[r2SCAN+rVV10] FeCu8 [I4/mmm] (remark: not the ground state): density of states within about 0.2 eV of the Fermi level = 0.523 states/eV per atom, spin polarisation near the Fermi level = -44.86 %, largest spin moment on one atom = 3.106 μB
[r²SCAN] calcium lanthanum telluride (CaLa2Te3) [#164], (10-10) face, 3.9 Å film: density of states within about 0.2 eV of the Fermi level = 1.113 states/eV per atom
[HSE] manganese phosphide (Mn3P) [#63], (0 0 1) face, 6.9 Å film (remark: not the ground state): density of states within about 0.2 eV of the Fermi level = 0.461 states/eV per atom, spin polarisation near the Fermi level = -16.59 %, largest spin moment on one atom = 4.201 μB
[MGGAC] VMo2 [C2/m], (001) surface, 17.4 Å film: density of states within about 0.2 eV of the Fermi level = 0.643 states/eV per atom
[GGA-PBEsol] palladium titanium germanide (PdTi2Ge2) [#127], (1 0 0) face, 6.4 Å film: density of states within about 0.2 eV of the Fermi level = 0.900 states/eV per atom
[r²SCAN] manganese nickel gold nitride (Mn4NiAuN2) [#187], (11-20) face, 7.0 Å film: density of states within about 0.2 eV of the Fermi level = 0.439 states/eV per atom, spin polarisation near the Fermi level = 13.25 %, largest spin moment on one atom = 3.848 μB
[vdW-DF3-opt2] titanium niobium antimonide (TiNbSb) [#107], (1 0 0) face, 7.0 Å film: density of states within about 0.2 eV of the Fermi level = 1.317 states/eV per atom
[HISS] intermetallic PtNi2Al3(10-10) slab [#164], 3.6 Å film (remark: doubtful): density of states within about 0.2 eV of the Fermi level = 0.417 states/eV per atom